First-principles data

Task: estimate the HSE06 hybrid DFT result for CaCuO$_{2}$ (C2/m, no. 12).
Answer: E$_{form}$ -1.74 eV atom⁻¹

Q: What does r2SCAN+U give for BaLaV$_{2}$O$_{6}$ (I$\bar{4}$m2, no. 119)?
A: The E$_{form}$ is -3.06 eV atom⁻¹.

Task: estimate the r2SCAN meta-GGA result for CsFeMoO5 (P3121).
Answer: E$_{form}$ -2.02 eV atom⁻¹

Q: What does r2SCAN+rVV10 give for Cu2RuS3 (Pca21)?
A: The E$_{form}$ is -0.42 eV atom⁻¹.

Task: estimate the r2SCAN meta-GGA result for Ti2Ga2N (C2/m).
Answer: E$_{form}$ -0.94 eV atom⁻¹

Q: What does r2SCAN+rVV10 give for Ga2RuOS2 (P21)?
A: The E$_{form}$ is -0.88 eV atom⁻¹.

Q: What does r2SCAN meta-GGA give for ScIrB (C2/m) (no spin)?
A: The E$_{form}$ is -0.83 eV atom⁻¹.

Task: estimate the r2SCAN meta-GGA result for Ba2Ag4O3 (Cmmm).
Answer: E$_{form}$ -1.15 eV atom⁻¹

Task: estimate the r2SCAN meta-GGA result for osmium dinitride (OsN$_{2}$) (R$\bar{3}$, no. 148).
Answer: E$_{form}$ 0.77 eV atom⁻¹

Q: What does r2SCAN+rVV10 give for TiTaBi2 (P-1)?
A: The E$_{form}$ is -0.12 eV atom⁻¹.

Task: estimate the r2SCAN meta-GGA result for Fe$_{3}$N$_{2}$S (Imm2, no. 44).
Answer: E$_{form}$ -0.23 eV atom⁻¹

Task: estimate the r2SCAN meta-GGA result for In$_{2}$N (R3m, no. 160).
Answer: E$_{form}$ -0.04 eV atom⁻¹

Task: estimate the r2SCAN+rVV10 result for BiInSe$_{2}$ (C2/m, no. 12).
Answer: E$_{form}$ -0.48 eV atom⁻¹

Task: estimate the r2SCAN+U result for BaCoPtO$_{4}$ (P4/mbm, no. 127).
Answer: E$_{form}$ -1.40 eV atom⁻¹

Task: estimate the r2SCAN meta-GGA result for BeGeN$_{2}$ (Pmc2$_{1}$, no. 26).
Answer: E$_{form}$ -0.77 eV atom⁻¹

Task: estimate the r2SCAN meta-GGA result for SiO2 (C2).
Answer: E$_{form}$ -2.99 eV atom⁻¹
As measured, SiO2 (phase not stated) has a formation enthalpy of -910.7 kJ/mol (298 K).

Task: estimate the r2SCAN meta-GGA result for Na$_{2}$CoAlO$_{4}$ (Pc, no. 7).
Answer: E$_{form}$ -2.08 eV atom⁻¹

Task: estimate the r2SCAN+rVV10 result for potassium metavanadate (KVO$_{3}$) (Pbcm, no. 57).
Answer: E$_{form}$ -2.57 eV atom⁻¹
Measurements on it find a formation enthalpy of -1170 kJ/mol (orthorhombic).

Q: What does r2SCAN+rVV10 give for Al2S3 (P-31m) (no spin)?
A: The E$_{form}$ is -1.22 eV atom⁻¹.
Experimentally, Al2S3 (P61) has a formation enthalpy of -172.9 kcal/mol (298 K, combustion microbomb calorimetry).

Task: estimate the r2SCAN meta-GGA result for Sr2InSbO6 (P21/c).
Answer: E$_{form}$ -2.42 eV atom⁻¹

Task: estimate the r2SCAN meta-GGA result for LiMg$_{2}$CoFeS$_{5}$ (P3m1, no. 156).
Answer: E$_{form}$ -1.04 eV atom⁻¹

Task: estimate the r2SCAN meta-GGA result for HfTa$_{2}$Sn$_{3}$ (Fmmm, no. 69).
Answer: E$_{form}$ -0.11 eV atom⁻¹

Task: estimate the HSEsol result for cesium antimony bromide (Cs$_{3}$Sb$_{2}$Br$_{9}$) (P$\bar{3}$m1, no. 164).
Answer: E$_{form}$ -1.28 eV atom⁻¹

Task: estimate the r2SCAN+rVV10 result for Cu4(SO4)Te (P1).
Answer: E$_{form}$ -0.70 eV atom⁻¹

Task: estimate the r2SCAN+rVV10 result for Au$_{2}$IrWSe$_{6}$ (P$\bar{1}$, no. 2).
Answer: E$_{form}$ -0.30 eV atom⁻¹

Q: What does r2SCAN+rVV10 give for In$_{2}$AsN (P2$_{1}$, no. 4)?
A: The E$_{form}$ is -0.19 eV atom⁻¹.

Task: estimate the r2SCAN meta-GGA result for Sr$_{2}$WO$_{4}$S (Pbcm, no. 57).
Answer: E$_{form}$ -2.62 eV atom⁻¹

Task: estimate the r2SCAN meta-GGA result for Sc$_{2}$Mn$_{5}$ (P1, no. 1).
Answer: E$_{form}$ -0.10 eV atom⁻¹

Task: estimate the r2SCAN meta-GGA result for cubic perovskite cesium magnesium fluoride.
Answer: E$_{form}$ -3.46 eV atom⁻¹

Q: What does r2SCAN+rVV10 give for ZrSn$_{2}$O$_{6}$ (Pca2$_{1}$, no. 29)?
A: The E$_{form}$ is -2.54 eV atom⁻¹.

Q: What does r2SCAN meta-GGA give for Fe$_{5}$Be$_{2}$Si (I4/mcm, no. 140)?
A: The E$_{form}$ is -0.17 eV atom⁻¹.

Q: What does r2SCAN+rVV10 give for NiTiC$_{12}$F$_{6}$ (P$\bar{3}$, no. 147)?
A: The E$_{form}$ is -1.23 eV atom⁻¹.